Computed values

crystal, space group, system, theory, remark, substitution energy [eV]
tetragonal strontium titanium trioxide, -, "point defect Bi_Sr, 1 in 8", BEEF-vdW, -, 5.55
In4Ga3AlSe8, P-42m, "Hg substituting for In, 1 in 8", HSE06 hybrid DFT, doubtful: it includes the strain energy of another functional's geometry, 0.93
rhombohedral Hf₆O, R-3, "point defect Zr_Hf, 1 in 24", DFT (PBEsol), -, -0.01
triclinic Sn₃PtSSe₇, P1, "point defect Cl_Se (site 7 of 7), 1 in 14", r²SCAN+rVV10, -, -0.59
YWN3, Pm, "Si substituting for N (site 2 of 3), 1 in 21", DFT (PBEsol), -, 2.56
Cd3Hg3S2Te4, Pm, "P substituting for Te (site 3 of 4), 1 in 8", DFT (PBEsol), -, 1.05
trigonal SbTe, P-3m1, "point defect Sn_Sb (site 1 of 3), 1 in 24", optB88-vdW, doubtful: it includes the strain energy of another functional's geometry, -0.39
A15 Nb₃Si, -, "point defect Cd_Si, 1 in 8", optB88-vdW, doubtful: it includes the strain energy of another functional's geometry, 2.07
rhombohedral GaAlAsSb, R3m, "point defect Pb_Ga (next to 4 As), 1 in 8", DFT-LDA, doubtful: it includes the strain energy of another functional's geometry, 1.18
triclinic PbCdSn₂Se₄, P-1, "point defect In_Pb, 1 in 4", r2SCAN meta-GGA, -, 0.41
γ-Ge3N4, Fd-3m, "Ti substituting for Ge (6-fold site), 1 in 24", r2SCAN meta-GGA, -, -3.00
rhombohedral Cd₅Zn₃Se₆Te₂, R3m, "point defect Cu_Zn (site 1 of 3), 1 in 9", r²SCAN+D3(BJ)-ATM, doubtful: it includes the strain energy of another functional's geometry, 1.42
C38-type manganese aluminum germanide, -, "point defect In_Al, 1 in 8", DFT-LDA, doubtful: it includes the strain energy of another functional's geometry, 1.05
Sr2Ca6Ir, Fm-3m, "Cu substituting for Ir, 1 in 4", PET-MAD-S 1.6 (machine-learned potential), -, 1.53
trigonal Sn₃Ge₂Si₇, P3m1, "point defect P_Si (site 7 of 7), 1 in 21", SG4, -, -0.04
monoclinic Ta₂W₃S₅Se₅, Cm, "point defect Te_Se (site 1 of 5), 1 in 15", r²SCAN+SOC, doubtful: it includes the strain energy of another functional's geometry, 0.88